According to rVV10, monoclinic TiMo₂Te₆ [C2/m] has an isotropic shear modulus μ (Hill approximation) of 17.68 GPa, a Young's modulus (Voigt–Reuss–Hill average) of 46.04 GPa and a Hill-averaged Poisson ratio of 0.302. According to optB88-vdW, tetragonal InAsS₄ [I4̄] has a CBM effective mass of 0.91 m_0. At the PET-OMat-S (machine-learned potential) level, monoclinic AlB₃N₃As [Cm] shows a lowest zone-centre optic mode frequency (negative when imaginary) of 145.3 cm^-1. According to SevenNet-l3i5+D3(BJ) (machine-learned potential), orthorhombic ordered Rb₀.₆K₀.₄I [Immm] has a volume per atom of 45 Å3/atom. According to DFT (r2SCAN), SrAg2PbGe [Imm2] (on the lattice of SrAg2GaGe) has a density of electronic states g(E) within roughly 0.2 eV on either side of the Fermi level of 0.292 states/eV per atom. At the mBEEF level, MoTaNb2C2 [P3m1] shows a density of electronic states g(E) within roughly 0.2 eV on either side of the Fermi level of 0.353 states/eV per atom. At the hybrid DFT (HSE06) level, trigonal ordered Zr₀.₅Ti₁.₅BS [P3m1] shows a formation energy from the elements of -1.2 eV atom⁻¹. At the r²SCAN-L level, anti-rutile Ti₂N (biaxial ε∥ = -2%, (110) plane) shows a density of electronic states g(E) within roughly 0.2 eV on either side of the Fermi level of 0.472 states/eV per atom, a strain energy Es of 16.17 meV atom⁻¹ and a mean in-plane stress σ∥ (positive = tensile) of -10.53 GPa. According to LAK, L12 Pt₃Cr [Pm3̄m] (+1.5% equibiaxial strain in (001), other strain components zero) (remark: doubtful) has a mean Fermi velocity ⟨vF⟩ of 2.889 10⁵ m/s. According to optB86b-vdW, monoclinic Bi₂STeSe [P2/m] (remark: doubtful: the gap is so narrow that the bands may be inverted) has a direction-averaged hole mass mh (harmonic mean) of 0.170 m_0. At the DFT-PBEsol level, orthorhombic TlLaOSe₂ [Aem2] shows a direction-averaged hole mass mh (harmonic mean) of 0.489 m_0. According to DFT (r2SCAN), monoclinic IrRb₄O₄ [C2/m] (using the Cs₄IrO₄ cell parameters) has a net magnetization of 0.3 Bohr magnetons per atom.